- amorphous ternary oxide containing indium and gallium in a mole ratio of 1 to 5, O atom (bonded to 1 In and 3 Ga; 2.75 Å from the defect) at interstitial H (charge -1; as H on metal; nearest metals Ga at 1.5 Å, Ga at 2.7 Å, Ga at 2.8 Å, Ga at 2.9 Å and Ga at 3.1 Å): LAK on r2SCAN geometries (remark: such values missed their lab check; a learned potential made the glass; usually not the lowest form at this charge) oxygen-17 quadrupolar coupling C_Q 2.74 MHz
- amorphous In-Ga-Zn-O (In:Ga:Zn = 1:3:6), O atom (bonded to 1 In, 1 Ga and 2 Zn; to 1 Ga and 2 Zn without the defect; 3.28 Å from the defect) at an O vacancy with one H 2.5 Å away (charge -1; as H on metal; the missing O was bonded to 1 Ga and 2 Zn; the metals nearest to the vacant site are Zn at 1.3 Å, Ga at 1.7 Å, Ga at 2.8 Å, Zn at 2.9 Å and Zn at 3.4 Å): r2SCAN (remark: such values missed their lab check; a learned potential made the glass; metals trap two of the electrons, and in HSE06 such forms are almost never as stable as charge +1) oxygen-17 quadrupolar coupling C_Q 1.97 MHz, electric field gradient asymmetry parameter 0.81
- amorphous In-Ga-Zn-O (In:Ga:Zn = 1:2:1), O atom (bonded to 1 In, 1 Ga and 1 Zn; 3.14 Å from the defect) at interstitial H (charge -1; as a hydroxyl; nearest metals Ga at 2.4 Å, Ga at 2.5 Å, In at 3.1 Å, Ga at 3.3 Å and Ga at 3.3 Å): r2SCAN (remark: such values missed their lab check; a learned potential made the glass; metals trap two of the electrons, and in HSE06 such forms are almost never as stable as charge +1; includes a lasting rearrangement of the glass) oxygen-17 quadrupolar coupling C_Q 5.51 MHz, electric field gradient asymmetry parameter 0.34
- amorphous In-Ga-Zn-O (In:Ga:Zn = 3:1:1), O atom (bonded to 2 In and 1 Zn; 3.73 Å from the defect) at an O vacancy (charge 0; the missing O was bonded to 1 In and 2 Ga; nearest metals In at 1.4 Å, Ga at 1.8 Å, Ga at 2.3 Å, In at 3.5 Å and In at 3.5 Å): HSE06 on r2SCAN geometries (remark: such values missed their lab check; a learned potential made the glass; it may ionize in a larger cell) oxygen-17 quadrupolar coupling C_Q 5.60 MHz
- amorphous ternary oxide containing indium and gallium in a mole ratio of 3 to 1, O atom (bonded to 4 In; to 2 In and 1 Ga without the defect; 2.61 Å from the defect) at interstitial H (charge -1; as H on metal; nearest metals Ga at 1.6 Å, In at 2.4 Å, In at 3.1 Å, In at 3.3 Å and Ga at 3.6 Å): LAK on r2SCAN geometries (remark: such values missed their lab check; a learned potential made the glass; usually not the lowest form at this charge; includes a lasting rearrangement of the glass) oxygen-17 quadrupolar coupling C_Q 2.19 MHz
- amorphous In-Ga-Zn oxide (In:Ga:Zn = 3:2:1), O atom (bonded to 2 In and 1 Ga; to 3 In and 1 Ga without the defect; 3.31 Å from the defect) at an O vacancy with one H 2.8 Å away (charge -1; as H on metal; the missing O was bonded to 4 In; the metals nearest to the vacant site are In at 1.7 Å, In at 2.0 Å, In at 2.2 Å, In at 2.4 Å and Ga at 3.4 Å): LAK on r2SCAN geometries (remark: such values missed their lab check; a learned potential made the glass; it may ionize in a larger cell; metals trap two of the electrons, and in HSE06 such forms are almost never as stable as charge +1; the sign means little, as η is near 1) oxygen-17 quadrupolar coupling C_Q -2.61 MHz
- amorphous ternary oxide containing indium and zinc in a mole ratio of 1 to 5, O atom (bonded to 4 Zn; 2.96 Å from the defect) at interstitial H (charge -1; as H on metal; nearest metals Zn at 1.6 Å, Zn at 1.8 Å, Zn at 2.2 Å, Zn at 3.3 Å and Zn at 3.3 Å): r2SCAN (remark: such values missed their lab check; a learned potential made the glass; usually not the lowest form at this charge; includes a lasting rearrangement of the glass) oxygen-17 quadrupolar coupling C_Q -3.72 MHz, electric field gradient asymmetry parameter 0.76
- amorphous In-Ga-Zn-O (In:Ga:Zn = 2:1:2), O atom (bonded to 3 In and 1 Zn at 2.09 to 2.34 Å), melt-quench model no. 5, without defects: r2SCAN with semicore states (remark: such values missed their lab check; a learned potential made the glass) oxygen-17 quadrupolar coupling C_Q 2.57 MHz
- amorphous In-Ga-Zn-O (In:Ga:Zn = 1:1:4), O atom (bonded to 1 In and 3 Zn; 3.46 Å from the defect) at interstitial H (charge +1; as a hydroxyl; nearest metals Zn at 2.3 Å, Ga at 2.6 Å, Ga at 2.7 Å, In at 2.9 Å and Zn at 2.9 Å): LAK on r2SCAN geometries (remark: such values missed their lab check; a learned potential made the glass; the sign means little, as η is near 1) oxygen-17 quadrupolar coupling C_Q -1.73 MHz
- amorphous In-Zn oxide (In:Zn = 1:2), O atom (bonded to 1 In and 2 Zn; 3.73 Å from the defect) at an O vacancy holding two H (charge +2; as one H on metal and a hydroxyl; the missing O was bonded to 2 In and 2 Zn; nearest metals In at 2.1 Å, Zn at 2.1 Å, Zn at 2.4 Å, In at 2.8 Å and Zn at 3.0 Å): HSE06 on r2SCAN geometries (remark: such values missed their lab check; a learned potential made the glass) oxygen-17 quadrupolar coupling C_Q -3.20 MHz
- amorphous ternary oxide containing gallium and zinc in a mole ratio of 1 to 2, O atom (bonded to 1 Ga and 2 Zn; 3.13 Å from the defect) at an O vacancy (charge 0; the missing O was bonded to 1 Ga and 2 Zn; nearest metals Zn at 1.3 Å, Ga at 1.6 Å, Zn at 2.2 Å, Zn at 3.4 Å and Ga at 3.4 Å): r2SCAN (remark: such values missed their lab check; a learned potential made the glass) oxygen-17 quadrupolar coupling C_Q 4.58 MHz, electric field gradient asymmetry parameter 0.20
- amorphous In-Ga-Zn-O (In:Ga:Zn = 2:3:1), O atom (bonded to 2 In and 1 Ga at 1.80 to 2.21 Å), melt-quench model no. 6, without defects: r2SCAN with semicore states (remark: such values missed their lab check; a learned potential made the glass) oxygen-17 quadrupolar coupling C_Q 5.11 MHz
- amorphous ternary oxide containing gallium and zinc in a mole ratio of 2 to 1, O atom (bonded to 2 Ga and 1 Zn; 3.32 Å from the defect) at interstitial H (charge -1; as H on metal; nearest metals Ga at 1.6 Å, Ga at 2.5 Å, Zn at 2.6 Å, Ga at 2.9 Å and Ga at 3.1 Å): HSE06 on r2SCAN geometries (remark: such values missed their lab check; a learned potential made the glass; usually not the lowest form at this charge) oxygen-17 quadrupolar coupling C_Q 5.71 MHz
- amorphous ternary oxide containing gallium and zinc in a mole ratio of 5 to 1, O atom (bonded to 2 Ga and 1 Zn; 3.05 Å from the defect) at an O vacancy holding two H (charge +2; as one H on metal and a hydroxyl; the missing O was bonded to 3 Ga; nearest metals Ga at 1.8 Å, Ga at 1.8 Å, Ga at 2.5 Å, Ga at 3.3 Å and Ga at 3.4 Å): HSE06 on r2SCAN geometries (remark: such values missed their lab check; a learned potential made the glass) oxygen-17 quadrupolar coupling C_Q 5.53 MHz
- amorphous In-Ga-Zn oxide (In:Ga:Zn = 1:4:1), O atom (bonded to 3 Ga; 2.62 Å from the defect) at an O vacancy holding one H (charge -1; as H on metal; the missing O was bonded to 2 Ga and 1 Zn; nearest metals Ga at 1.3 Å, Ga at 1.7 Å, Zn at 2.1 Å, Ga at 3.0 Å and Ga at 3.5 Å): LAK on r2SCAN geometries (remark: such values missed their lab check; a learned potential made the glass; metals trap two of the electrons, and in HSE06 such forms are almost never as stable as charge +1) oxygen-17 quadrupolar coupling C_Q 5.04 MHz
- amorphous ternary oxide containing indium and gallium in a mole ratio of 1 to 1, O atom (bonded to 1 In and 2 Ga; 3.62 Å from the defect) at an O vacancy with one H 3.3 Å away (charge -1; as H on metal; the missing O was bonded to 1 In and 2 Ga; the metals nearest to the vacant site are In at 1.5 Å, Ga at 1.7 Å, Ga at 2.7 Å, Ga at 3.5 Å and In at 3.7 Å): HSE06 on r2SCAN geometries (remark: such values missed their lab check; a learned potential made the glass; metals trap two of the electrons, and in HSE06 such forms are almost never as stable as charge +1) oxygen-17 quadrupolar coupling C_Q 5.75 MHz
- amorphous In-Ga-Zn-O (In:Ga:Zn = 1:1:2), O atom (bonded to 1 Ga and 3 Zn; 2.86 Å from the defect) at interstitial H (charge -1; as a hydroxyl; nearest metals Ga at 2.3 Å, Zn at 2.4 Å, In at 3.0 Å, Ga at 3.1 Å and In at 3.1 Å): r2SCAN (remark: such values missed their lab check; a learned potential made the glass; it may ionize in a larger cell; metals trap two of the electrons, and in HSE06 such forms are almost never as stable as charge +1) oxygen-17 quadrupolar coupling C_Q -2.84 MHz, electric field gradient asymmetry parameter 0.87
- amorphous ternary oxide containing indium and gallium in a mole ratio of 1 to 2, O atom (bonded to 1 In and 3 Ga; 2.70 Å from the defect) at an O vacancy holding one H (charge -1; as H on metal; the missing O was bonded to 3 Ga; nearest metals Ga at 1.9 Å, Ga at 2.2 Å, Ga at 2.5 Å, Ga at 2.5 Å and Ga at 2.9 Å): LAK on r2SCAN geometries (remark: such values missed their lab check; a learned potential made the glass; metals trap two of the electrons, and in HSE06 such forms are almost never as stable as charge +1; includes a lasting rearrangement of the glass) oxygen-17 quadrupolar coupling C_Q 3.56 MHz
- amorphous ternary oxide containing indium and zinc in a mole ratio of 2 to 1, O atom (bonded to 3 In and 1 Zn; 3.38 Å from the defect) at an O vacancy (charge +2; the missing O was bonded to 4 In and 1 Zn; nearest metals In at 2.3 Å, In at 2.3 Å, Zn at 2.4 Å, In at 2.4 Å and In at 2.5 Å): r2SCAN (remark: such values missed their lab check; a learned potential made the glass) oxygen-17 quadrupolar coupling C_Q 2.54 MHz, electric field gradient asymmetry parameter 0.58
- amorphous ternary oxide containing indium and gallium in a mole ratio of 2 to 1, O atom (bonded to 4 In at 2.05 to 2.32 Å), melt-quench model no. 6, without defects: r2SCAN with semicore states (remark: such values missed their lab check; a learned potential made the glass) oxygen-17 quadrupolar coupling C_Q 1.95 MHz
- amorphous In-Ga-Zn-O (In:Ga:Zn = 4:1:1), O atom (bonded to 4 In; 3.57 Å from the defect) at an O vacancy (charge +2; the missing O was bonded to 3 In and 1 Ga; nearest metals Ga at 2.3 Å, In at 2.6 Å, In at 2.6 Å, In at 2.6 Å and Zn at 2.7 Å): HSE06 on r2SCAN geometries (remark: such values missed their lab check; a learned potential made the glass) oxygen-17 quadrupolar coupling C_Q 3.04 MHz
- amorphous ternary oxide containing indium and zinc in a mole ratio of 5 to 1, O atom (bonded to 3 In; to 4 In without the defect; 2.52 Å from the defect) at interstitial H (charge -1; as H on metal; nearest metals In at 1.7 Å, In at 2.5 Å, In at 3.1 Å, In at 3.3 Å and In at 3.4 Å): LAK on r2SCAN geometries (remark: such values missed their lab check; a learned potential made the glass; usually not the lowest form at this charge; includes a lasting rearrangement of the glass) oxygen-17 quadrupolar coupling C_Q 5.01 MHz
- amorphous In-Ga-Zn-O (In:Ga:Zn = 2:1:3), O atom (bonded to 2 Ga and 1 Zn; 3.10 Å from the defect) at interstitial H (charge +1; as a hydroxyl; nearest metals Ga at 2.5 Å, In at 2.5 Å, Ga at 2.8 Å, Zn at 2.9 Å and In at 2.9 Å): r2SCAN (remark: such values missed their lab check; a learned potential made the glass) oxygen-17 quadrupolar coupling C_Q 5.88 MHz, electric field gradient asymmetry parameter 0.39
- amorphous InGaZnO4, O atom (neighbours Zn at 1.89 Å (which has 4 O), Zn at 1.94 Å (3 O), In at 2.05 Å (4 O), Zn at 2.33 Å (5 O); 3.89 Å from the defect) at an O vacancy with one H 2.7 Å away (charge -1; as H on metal; the missing O was bonded to 1 In and 3 Zn; the metals nearest to the vacant site are In at 1.4 Å, Zn at 2.2 Å, Zn at 2.4 Å, Zn at 3.0 Å and In at 3.2 Å): HSE06 on r2SCAN geometries (remark: such values missed their lab check; a learned potential made the glass; metals trap two of the electrons, and in HSE06 such forms are almost never as stable as charge +1; includes a lasting rearrangement of the glass) oxygen-17 quadrupolar coupling C_Q 4.19 MHz, electric field gradient asymmetry parameter 0.86